Computed values

* one H2O molecule on free-standing graphene with a trivacancy, in its physisorption well: r2SCAN+rVV10 (remark: the molecule can also react with the sheet) COM distance from the sheet midplane 2.62 angstrom, centre-of-mass distance from the centre of the defect measured parallel to the sheet 0.10 angstrom, angle between the line from the molecule's O to the mean of its H and the normal that points away from the sheet 115 degrees, Bader charge of the molecule -0.01 e, closest H(molecule)···C(sheet) contact 2.51 angstrom, closest O(molecule)···C(sheet) contact 3.08 angstrom